Calculated properties

Calculations on breyite (CaSiO3) (P-1, #2) with DFT-r2SCAN yield a depth of the in-gap state of the self-trapped hole of 2.36 eV and a self-trapping energy of the hole polaron of 0.97 eV.
Calculations on Ta2ZrO7 (Pnna, #52) with DFT-r2SCAN yield a depth of the in-gap state of the self-trapped hole of 1.70 eV and a self-trapping energy of the hole polaron of 0.52 eV.
With DFT-r2SCAN, we obtain for Ga2Ge2O7 (P-1, #2) a depth of the in-gap state of the self-trapped hole of 1.97 eV and a self-trapping energy of the hole polaron of 0.82 eV.
Calculations on Li29MgZnO(CN2)15(NH2) (P1, #1) with r²SCAN+rVV10 yield a depth of the in-gap state of the self-trapped hole of 1.63 eV and a self-trapping energy of the hole polaron of 0.79 eV.
With DFT-r2SCAN, we obtain for Na12Nb4O17 (P1, #1) a depth of the in-gap state of the self-trapped hole of 2.70 eV and a self-trapping energy of the hole polaron of 1.33 eV.
Calculations on Ga5In3Zn8O20 (R3m, #160) with DFT-r2SCAN yield a depth of the in-gap state of the self-trapped hole of 0.90 eV and a self-trapping energy of the hole polaron of 0.36 eV.
Calculations on ferroelectric orthorhombic ZrO2 with DFT-r2SCAN yield a depth of the in-gap state of the self-trapped hole of 1.51 eV and a self-trapping energy of the hole polaron of 0.52 eV.
With DFT-r2SCAN, we obtain for V2O11Se3 (P2_1/c, #14) a depth of the in-gap state of the self-trapped hole of 1.68 eV and a self-trapping energy of the hole polaron of 0.66 eV.
Calculations on Bi2(SO4)3 (C2/c) with DFT-r2SCAN yield a depth of the in-gap state of the self-trapped hole of 3.25 eV and a self-trapping energy of the hole polaron of 1.17 eV.
With DFT-r2SCAN, we obtain for Ag2CuPO4 (P1) a depth of the in-gap state of the self-trapped hole of 1.29 eV and a self-trapping energy of the hole polaron of 0.60 eV.
With r²SCAN+rVV10, we obtain for V3Ca3Sr2O13 (P-1, #2) a depth of the in-gap state of the self-trapped hole of 2.34 eV and a self-trapping energy of the hole polaron of 1.25 eV.
With r²SCAN+rVV10, we obtain for Rb4NaVWO4F8 (Cm) a depth of the in-gap state of the self-trapped hole of 2.72 eV and a self-trapping energy of the hole polaron of 1.15 eV.
With DFT-r2SCAN, we obtain for rutile SnO2 a depth of the in-gap state of the self-trapped hole of 1.11 eV and a self-trapping energy of the hole polaron of 0.19 eV.
With r²SCAN+rVV10, we obtain for Cs8S4H7Se3F (Pm, #6) a depth of the in-gap state of the self-trapped hole of 1.67 eV and a self-trapping energy of the hole polaron of 0.66 eV.
Calculations on Hf2Ba3O7 (I4/mmm, #139) with DFT-r2SCAN yield a depth of the in-gap state of the self-trapped hole of 1.46 eV, a self-trapping energy of the hole polaron of 0.48 eV and a depth of the small hole polaron state localised on oxygen of 1.46 eV.
With DFT-r2SCAN, we obtain for TlAsF6 (R-3, #148) a depth of the in-gap state of the self-trapped hole of 3.08 eV, a self-trapping energy of the hole polaron of 1.27 eV and an energy barrier for small-polaron hopping of holes of 0.42 eV.
Calculations on NbXeF7 (P2_1/c, #14) with r²SCAN+rVV10 yield a depth of the in-gap state of the self-trapped hole of 3.25 eV and a self-trapping energy of the hole polaron of 1.12 eV.
Calculations on NaRbGe2O5 (P2_1, #4) with DFT-r2SCAN yield a depth of the in-gap state of the self-trapped hole of 2.61 eV and a self-trapping energy of the hole polaron of 1.21 eV.
With r²SCAN+rVV10, we obtain for In2KCsF6 (P2_1/m, #11) a depth of the in-gap state of the self-trapped hole of 3.17 eV and a self-trapping energy of the hole polaron of 1.57 eV.
Calculations on NbBi3O7 (C222_1, #20) with DFT-r2SCAN yield a depth of the in-gap state of the self-trapped hole of 1.18 eV and a self-trapping energy of the hole polaron of 0.48 eV.
With r²SCAN+rVV10, we obtain for SnCl4·3H2O (P2_1/c, #14) a depth of the in-gap state of the self-trapped hole of 2.57 eV and a self-trapping energy of the hole polaron of 0.99 eV.
With DFT-r2SCAN, we obtain for CaBi2O6 (P-31m) a depth of the in-gap state of the self-trapped hole of 1.46 eV and a self-trapping energy of the hole polaron of 0.51 eV.
Calculations on orthorhombic TiLa2O5 with DFT-r2SCAN yield a depth of the in-gap state of the self-trapped hole of 2.23 eV and a self-trapping energy of the hole polaron of 0.91 eV.
Calculations on Al2AgNaF8 (Amm2, #38) with DFT-r2SCAN yield a depth of the in-gap state of the self-trapped hole of 3.20 eV and a self-trapping energy of the hole polaron of 1.44 eV.
Calculations on Te4O9 (R-3) with r²SCAN+rVV10 yield a depth of the in-gap state of the self-trapped hole of 1.12 eV and a self-trapping energy of the hole polaron of 0.37 eV.
With DFT-r2SCAN, we obtain for BaI2 (Fm-3m, #225) a depth of the in-gap state of the self-trapped hole of 1.89 eV and a self-trapping energy of the hole polaron of 0.44 eV.
With r²SCAN+rVV10, we obtain for N2O4 (P2_1/c, #14) a depth of the in-gap state of the self-trapped hole of 1.93 eV and a self-trapping energy of the hole polaron of 0.67 eV.
Calculations on La5LiSi4ON10 (P1, #1) with DFT-r2SCAN yield a depth of the in-gap state of the self-trapped hole of 0.69 eV and a self-trapping energy of the hole polaron of 0.14 eV.
Calculations on RaSr2O6 (C2/c, #15) with DFT-r2SCAN yield a depth of the in-gap state of the self-trapped hole of 2.61 eV and a self-trapping energy of the hole polaron of 1.27 eV.
Calculations on In2TeSe4 (I4/m, #87) with r²SCAN+rVV10 yield a depth of the in-gap state of the self-trapped hole of 0.65 eV and a self-trapping energy of the hole polaron of 0.20 eV.
With DFT-r2SCAN, we obtain for Ca8Ga12O27 (Cmm2, #35) a depth of the in-gap state of the self-trapped hole of 2.81 eV, a self-trapping energy of the hole polaron of 1.39 eV and a depth of the small hole polaron state localised on oxygen of 2.81 eV.
Calculations on C6H5O3N (P21) with r²SCAN+rVV10 yield a depth of the in-gap state of the self-trapped hole of 1.82 eV and a self-trapping energy of the hole polaron of 0.85 eV.